Simulation summary

Calculations on beta-Al$_2$TiO$_5$ (Cmcm, #63) with the learned potential PET-OMATPES (at r²SCAN's structures) yield an energy of formation ΔE$_f$ from a machine-learned interatomic potential of -3.353 eV per atom, a machine-learned force field energy relative to decomposition products of other compositions of 28 meV atom⁻¹ and a machine-learned force field (MLFF) pressure in the DFT-optimised unit cell of -0.1 GPa. As measured, it has a formation enthalpy of -629.9 kcal/mol, or -3.414 eV/atom (298 K).